Crystal, Symmetry, Case, Method, Remark, Energy of substitution [eV]
tetragonal O₃PbTi, "P4mm, #99", "phosphorus-for-lead substitution (PPb), site fraction 1/8", r2SCAN, -, 1.58
NbCrN, P4/nmm, "P substituting for N, 1 in 8", PET-OMAD-S (machine-learned potential), -, 4.06
W, Im-3m, "Li substituting for W, 1 in 32", optB88-vdW, doubtful: it includes the strain energy of another functional's geometry, 1.34
triclinic Al₄AsIn₂Sb₅, "P1, #1", "tin-for-indium substitution (SnIn) (next to 1 As and 3 Sb), site fraction 1/4", HSE06, doubtful: it includes the strain energy of another functional's geometry, 1.13
orthorhombic CsIn₃, "F222, #22", "gallium-for-indium substitution (GaIn) (6-fold site), site fraction 1/18", HSE06, -, 0.21
orthorhombic Ag₂Cs₂HfSe₄, "C222, #21", "niobium-for-hafnium substitution (NbHf), site fraction 1/4", PET-OMat-S (machine-learned potential), -, 1.84
Sc3Zr, P-6m2, "Hf substituting for Zr, 1 in 9", r2SCAN, -, 0.04
ilmenite CdSnO3, R-3, "In substituting for Cd, 1 in 8", r2SCAN, -, -0.18
Rh3Co13, P-6m2, "Cu substituting for Rh (site 1 of 2), 1 in 9", MACE-MPA-0 (machine-learned potential), -, 0.27
tetragonal CdNa₂S₄Sn, "I4̄, #82", "calcium-for-sodium substitution (CaNa) (site 2 of 2), site fraction 1/8", r2SCAN, -, -0.51
trigonal Cd₄Se₇TeZn₄, "P3m1, #156", "silver-for-cadmium substitution (AgCd) (site 3 of 4), site fraction 1/12", PBEsol, -, 0.73
monoclinic HfMoSb₄, "Cm, #8", "arsenic-for-antimony substitution (AsSb) (next to 3 Hf and 2 Mo), site fraction 1/32", r2SCAN, -, -0.26
L12 Pt₃Sn, "Pm3̄m, #221", "molybdenum-for-tin substitution (MoSn), site fraction 1/8", r2SCAN+rVV10, doubtful: it includes the strain energy of another functional's geometry, 1.34
cubic Cu₄MgY, "F4̄3m, #216", "nickel-for-copper substitution (NiCu), site fraction 1/16", r2SCAN+rVV10, doubtful, -0.05
LiNbO3-type NiO₃Ti, -, "fluorine-for-oxygen substitution (FO), site fraction 1/24", PBEsol, not the ground state, -0.10
monoclinic ordered PdGe₀.₂₅Si₀.₇₅, "Pm, #6", "nickel-for-silicon substitution (NiSi) (site 3 of 3), site fraction 1/12", r2SCAN, -, 0.51
trigonal Cu₂IrMg₃, "P3̄m1, #164", "iron-for-copper substitution (FeCu) (site 3 of 3), site fraction 1/12", LDA, doubtful: it includes the strain energy of another functional's geometry, 1.29
monoclinic Ga₄HgSb₄Se, "Cm, #8", "tellurium-for-antimony substitution (TeSb) (site 4 of 4), site fraction 1/12", LDA, doubtful: it includes the strain energy of another functional's geometry, 0.28
tetragonal Au₂Si₂Y, "I4/mmm, #139", "aluminum-for-silicon substitution (AlSi), site fraction 1/10", PBEsol, -, -0.17
monoclinic AsBe₂P₃Sn₂, "C2, #5", "silicon-for-tin substitution (SiSn), site fraction 1/12", r2SCAN+SOC, doubtful: it includes the strain energy of another functional's geometry, -0.28
beta-BW, -, "rhenium-for-tungsten substitution (ReW), site fraction 1/14", HSE06, -, 0.50
FeAl2, P4/mmm, "Ru substituting for Fe, 1 in 8", MACE-MPA-0 (machine-learned potential), -, -0.60
Cr, Im-3m, "Ga substituting for Cr, 1 in 32", PBEsol, -, 0.02
double perovskite Sr2AlTaO6, Fm-3m, "Na substituting for Sr, 1 in 8", r2SCAN+rVV10, -, 5.03
Ba2P7Br, P21/m, "As substituting for P (site 5 of 5), 1 in 28", r2SCAN, -, 0.20
Ag2S, Cmcm, "Cu substituting for Ag (6-fold site), 1 in 16", HSE06, doubtful: it relaxed to a cell whose proportions differ from the given one's by over 8%, -0.19
rhombohedral Sb₄Te₃, "R3̄m, #166", "manganese-for-antimony substitution (MnSb) (6-fold site), site fraction 1/28", PBEsol, -, 0.32
orthorhombic Hf₆In₅Sb, "Cmmm, #65", "cadmium-for-indium substitution (CdIn) (site 2 of 3), site fraction 1/15", HSE06, doubtful: it includes the strain energy of another functional's geometry, 0.43
tetragonal CuPd₂Sc, "P4/mmm, #123", "zinc-for-copper substitution (ZnCu), site fraction 1/8", SevenNet-l3i5 (machine-learned potential), -, -0.41
In4Ga3As3Sb4, P1, "Te substituting for As (next to 4 In), 1 in 6", HSE06, doubtful: it includes the strain energy of another functional's geometry, 0.56
tetragonal CaO₄S, "I4₁/a, #88", "strontium-for-calcium substitution (SrCa), site fraction 1/8", PET-OMat-S+D3(BJ) (machine-learned potential), -, -0.12
orthorhombic Rb₂Te₂Zn, "Ibam, #72", "selenium-for-tellurium substitution (SeTe), site fraction 1/12", PBEsol, -, -0.37